Relaxed structures from a DFT study of the aqueous cleavage of the Zr-N bond of ZrF3-NHZr(OH)3 (a cluster model of the oxidised surface of a nitride of Zr) by F⁻; 3 further explicit waters

They can include metastable forms and fragments. Learned potentials proposed many of the starting structures.

The products' complex (4 F, 10 H, 1 N, 6 O and 2 Zr atoms, charge -1, singlet), relaxed in B3LYP-D4 in a continuum of water:
23
pbc="F F F"
O 0.724 -1.71 -0.825
Zr 0.85 -1.296 1.117
O 2.168 -2.382 2.176
O 2.062 0.371 0.787
N -0.637 -3.156 1.492
Zr -0.958 2.127 -1.734
F -0.041 2.455 -3.497
F -1.278 1.75 0.243
F -0.847 4.093 -1.306
F -0.889 0.112 -2.074
O 1.228 1.969 -1.046
O -2.867 2.223 -2.344
O -0.613 -0.248 1.984
H 0.152 -1.119 -1.363
H 2.093 -2.562 3.125
H 2.397 0.882 1.539
H -0.264 -4.04 1.134
H -3.461 2.985 -2.371
H -0.828 -3.306 2.487
H 1.92 2.007 -1.722
H 1.565 1.343 -0.309
H -1.546 -3.02 1.042
H -0.931 0.521 1.465
